First-principles data

PBE+D3(BJ) run on Ta2WMoSe8 (space group Pmm2), +2.4% biaxial strain in the (010) plane finished: total energy per atom referenced to zero strain = 13.49 meV/atom, average in-plane normal stress (+ tensile, − compressive) = 4.391 GPa
TPSS run on HfTeF2 (space group P4/mmm), +2% biaxial strain in the (001) plane finished: total energy per atom referenced to zero strain = 10.60 meV/atom, average in-plane normal stress (+ tensile, − compressive) = 3.991 GPa
PET-OMAD-S+D3(BJ) (machine-learned potential) run on SnO (space group Pmn21), +1% uniaxial strain along [001] (remark: doubtful: it relaxed to a cell whose proportions differ from the given one's by over 8%) finished: total energy per atom referenced to zero strain = 0.179 meV/atom, uniaxial stress (tension positive) = 0.329 GPa
rigid-ion Morse (force field) run on GeSi2O6 (space group C2), -1.2% uniaxial strain along [001] finished: total energy per atom referenced to zero strain = 0.460 meV/atom, uniaxial stress (tension positive) = -0.902 GPa
DFT-PBEsol run on Pb2TeSeO6 (space group Pm), -3% uniaxial strain along [010] finished: total energy per atom referenced to zero strain = 3.503 meV/atom, uniaxial stress (tension positive) = -2.205 GPa
PET-OMat-S (machine-learned potential) run on Cs2CuNbSe4 (space group Fddd), +4.5% uniaxial strain along [001] finished: total energy per atom referenced to zero strain = 3.199 meV/atom, uniaxial stress (tension positive) = 0.619 GPa
DFT (r2SCAN) run on WTiO4 (space group Cmmm), +3% biaxial strain in the (010) plane (remark: doubtful) finished: total energy per atom referenced to zero strain = 35.77 meV/atom
Stillinger-Weber (force field) run on Zn2SeTe (space group P2), -1.2% biaxial strain in the (100) plane (remark: doubtful: it relaxed to a cell whose proportions differ from the given one's by over 8%) finished: total energy per atom referenced to zero strain = 2.827 meV/atom, average in-plane normal stress (+ tensile, − compressive) = -1.568 GPa
GFN1-xTB (tight binding) run on W2S3Se, sheet, +4% uniaxial strain along a shortest lattice vector, other dimensions held finished: total energy per atom referenced to zero strain = 15.45 meV/atom, σ2D (uniaxial, tensile positive) = 3.904 N/m
DFT (r2SCAN) run on SnGe3O8 (space group P2), +1% uniaxial strain along [001] finished: total energy per atom referenced to zero strain = 0.946 meV/atom, uniaxial stress (tension positive) = 3.381 GPa
DFT (LDA) run on ZrSnHf2Si2O12 (space group C2), -3% uniaxial strain along [010], other dimensions held finished: total energy per atom referenced to zero strain = 5.900 meV/atom, uniaxial stress (tension positive) = -2.744 GPa
DFT (r2SCAN) run on ZrTi2Nb2N5 (space group R3m), -3.6% uniaxial strain along [0001] finished: total energy per atom referenced to zero strain = 11.87 meV/atom, uniaxial stress (tension positive) = -10.02 GPa
PET-OMat-S (machine-learned potential) run on MgBiVO5 (space group P21/c), +1.6% biaxial strain in the (001) plane finished: total energy per atom referenced to zero strain = 2.888 meV/atom, average in-plane normal stress (+ tensile, − compressive) = 1.954 GPa
MACE-MPA-0 (machine-learned potential) run on HfNbSeSTe2, ultrathin sheet, +2.4% uniaxial strain in its plane, at right angles to a shortest lattice vector finished: total energy per atom referenced to zero strain = 3.333 meV/atom, σ2D (uniaxial, tensile positive) = 1.121 N/m
PBE+D4 run on InAlSb2 (space group I-42d), +1% biaxial strain in the (001) plane finished: total energy per atom referenced to zero strain = 1.340 meV/atom, average in-plane normal stress (+ tensile, − compressive) = 0.656 GPa
MACE-MPA-0+D3(BJ) (machine-learned potential) run on Mg2ZnCl6 (space group C2/m), +2% biaxial strain in the (001) plane finished: total energy per atom referenced to zero strain = 4.973 meV/atom, average in-plane normal stress (+ tensile, − compressive) = 1.789 GPa
DFT-PBEsol run on MoSe2, ultrathin sheet, +2% biaxial strain in its plane finished: total energy per atom referenced to zero strain = 10.33 meV/atom, mean in-plane 2D stress (positive = tensile) = 2.684 N/m
DFT-PBE run on In7AlN8 (space group Pm), +1% biaxial strain in the (001) plane finished: total energy per atom referenced to zero strain = 2.189 meV/atom, average in-plane normal stress (+ tensile, − compressive) = 2.401 GPa
SevenNet-l3i5 (machine-learned potential) run on Pt4Bi7Sb (space group R3), +3.6% shear strain between [1-100] and [11-20] finished: total energy per atom referenced to zero strain = 1.438 meV/atom, τ = 0.490 GPa
Stillinger-Weber (force field) run on Cd2HgZnSe4 (space group Cm), -1% biaxial strain in the (001) plane finished: total energy per atom referenced to zero strain = 1.657 meV/atom, average in-plane normal stress (+ tensile, − compressive) = -1.004 GPa
PET-OMat-S (machine-learned potential) run on Si2N2O (space group Cmc21), +2% uniaxial strain along [001], other dimensions held finished: total energy per atom referenced to zero strain = 4.944 meV/atom, uniaxial stress (tension positive) = 6.459 GPa
DFT-PBEsol run on w-BN (space group P63mc), -3% biaxial strain in the (0001) plane finished: total energy per atom referenced to zero strain = 38.76 meV/atom, average in-plane normal stress (+ tensile, − compressive) = -37.32 GPa
DFT (r2SCAN) run on RuPt (space group P4/mmm), -1.6% biaxial strain in the (001) plane (remark: doubtful) finished: total energy per atom referenced to zero strain = 10.79 meV/atom
Tersoff (force field) run on C2Si (space group P3m1), -1.2% biaxial strain in the (0001) plane finished: total energy per atom referenced to zero strain = 99.17 meV/atom, average in-plane normal stress (+ tensile, − compressive) = -135.4 GPa
SevenNet-l3i5 (machine-learned potential) run on Ni6As2P (space group P-6), +2.25% biaxial strain in the (0001) plane finished: total energy per atom referenced to zero strain = 0.161 meV/atom, average in-plane normal stress (+ tensile, − compressive) = -0.403 GPa
PET-OMat-S (machine-learned potential) run on EuAl2Si2 (space group P-3m1), +1.5% uniaxial strain along [0001], other dimensions held finished: total energy per atom referenced to zero strain = 1.461 meV/atom, uniaxial stress (tension positive) = 1.466 GPa
DFT-PBEsol run on PbCdTe2 (space group R-3m), -0.75% biaxial strain in the (0001) plane finished: total energy per atom referenced to zero strain = 0.823 meV/atom, average in-plane normal stress (+ tensile, − compressive) = -0.509 GPa
PBE+D3(BJ) run on trigonal Se, -0.8% biaxial strain in the (0001) plane finished: total energy per atom referenced to zero strain = 0.380 meV/atom, average in-plane normal stress (+ tensile, − compressive) = -0.255 GPa
GFN1-xTB (tight binding) run on 3C-SiC (space group F-43m), +1% biaxial strain in the (111) plane finished: total energy per atom referenced to zero strain = 3.406 meV/atom, average in-plane normal stress (+ tensile, − compressive) = 4.763 GPa
DFT-PBEsol run on In4As3P (space group P-43m), +1.5% uniaxial strain along [001] finished: total energy per atom referenced to zero strain = 0.838 meV/atom, uniaxial stress (tension positive) = 0.725 GPa
rigid-ion Morse (force field) run on MgCoO2 (space group Pmc21), -1.5% biaxial strain in the (001) plane finished: total energy per atom referenced to zero strain = 2.392 meV/atom, average in-plane normal stress (+ tensile, − compressive) = -2.207 GPa
PET-OMat-S (machine-learned potential) run on Ba2TaSnO6 (space group P4/mmm), +2.4% biaxial strain in the (100) plane, other dimensions held finished: total energy per atom referenced to zero strain = 13.22 meV/atom, average in-plane normal stress (+ tensile, − compressive) = 5.482 GPa